Computed values

When Ca2AgGe3 (space group Fmmm) is calculated with r2SCAN, the unscreened intraband plasma energy is 2.03 eV, the minimum principal-axis bare plasma energy ħω_p,min is 1.63 eV, the lowest plasmon frequency is 13.13 eV, the solar absorptance of an opaque sample is 55 %, the luminous transmittance T_lum for a 10 nm thin film is 21 % and the hyperbolic window width is 0.00 eV.
We ran r²SCAN+U on Ag2PuCl6 (space group P42/mnm) and found that its magnetic moment per atom is 0.44 Bohr magnetons per atom.
When rhombohedral GdK3Br3Cl3 (space group R3) is calculated with r²SCAN+rVV10, the elastic modulus c11 is 29.0 GPa, the elastic modulus c12 is 18.4 GPa, the elastic modulus c13 is 12.8 GPa, the elastic modulus c33 is 15.3 GPa, the elastic modulus c44 is 6.7 GPa and the elastic modulus c14 is -1.4 GPa.
We ran HSE06 on monoclinic RhBa6N2Br3 (space group C2/m) and found that its calculated minimum vertical gap between the valence and conduction bands is 1.94 eV and its calculated SOC-corrected band gap is 1.83 eV.
When FeRuIrGa (space group F-43m) is calculated with r2SCAN, the ΔHf is -0.34 eV/atom.
We ran r²SCAN+rVV10 on the 237Np Mössbauer parameters of orthorhombic NpPtCsS3 (space group Cmcm) and found that its isomer shift (IS) at the Np site relative to NpAl2 is 2 mm/s.
When monoclinic Sc6Ge2P3Se (space group C2/m) is calculated with r2SCAN, the mean imaginary part of the interband dielectric function from 800 to 2500 nm is 18.
When rhombohedral K2CaSe2O6 (space group R-3m) is calculated with r2SCAN, the energy above the ground-state hull is 0.0 meV/atom, the atomisation energy per atom is 4.16 eV/atom and the crystallographic density Dx is 3.39 g/cm3.
When monoclinic UCa2K3Te6 (space group C2/m) is calculated with r²SCAN+rVV10, the mean atomic volume is 35.8 Å^3/atom.
When chalcopyrite-type LiPN2 is calculated with r2SCAN, the lithium electric field gradient (Vzz) is 0.199 ×10²¹ V/m², the ηQ(Li) is 0.00, the absolute value of the nuclear quadrupole coupling constant of lithium is 0.193 MHz, the highest Li NQR frequency is 0.096 MHz, the phosphorus electric field gradient (Vzz) is -0.33 ×10²¹ V/m² and the ηQ(P) is 0.00.
When orthorhombic WErC2 (space group Pnma) is calculated with r2SCAN (remark: 4f levels left out), the calculated band gap is 0.00 eV.
When K6Cu2O5 (space group C2/m) is calculated with r2SCAN, the ΔHf is -1.16 eV/atom.